Crystal  Space group  Theory  Remark  Magnetic moment [μ_B/atom]
MoNb$_2$B$_2$  #127  r2SCAN meta-GGA  -  0.00
Ni8Co3Sn(PO4)8  P1  r²SCAN+U  the magnetic order is undecided  0.10
Ga11Si36C36BiN12  Cm  r2SCAN meta-GGA  -  0.00
Co$_3$Ca$_2$O$_8$  #12  r2SCAN meta-GGA  the magnetic order is undecided  0.23
TaZn2Al  P4/mmm  r2SCAN meta-GGA  -  0.00
Ba3VO5  I4/mcm  r²SCAN+U+rVV10  the magnetic order is undecided  0.00
NaV3O7  Pnma  r²SCAN+U  -  0.00
CaNiSb2  P4/nmm  r2SCAN meta-GGA  -  0.00